DFT results

Task: estimate the r2SCAN on HSE06 geometries result for the N–F complex ($\mathrm{N_{O}}$–$\mathrm{F_{i}}$) in monoclinic hafnia (charge -1, spin 1/2, on the O site with 3 Hf at a mean 2.08 Å, about C1 symmetry, nucleus: O with 3 Hf at 2.04 to 2.09 Å, 2.44 Å from the atom with the most spin) (remark: this charge is never the stable one; in a test radical the isotropic part was over 25% off the all-electron value).
Answer: isotropic hyperfine interaction with the oxygen-17 nucleus -36.1 MHz and ¹⁷O axial hyperfine parameter b with A∥ = a + 2b -12.6 MHz

Q: What does r2SCAN on HSE06 geometries give for the Ge–O complex ($\mathrm{Ge_{Si}}$–$\mathrm{O_{i}}$) in alpha-quartz silica in P3$_{2}$21 (charge -1, spin 1/2, about C1 symmetry, nucleus: O with 1 Si at 1.70 Å and 1 Ge at 1.91 Å, part of the defect and with the most spin) (remark: in a test radical the isotropic part was over 25% off the all-electron value)?
A: The isotropic hyperfine interaction with the oxygen-17 nucleus is -46.7 MHz and the ¹⁷O axial hyperfine parameter b with A∥ = a + 2b is -90.1 MHz.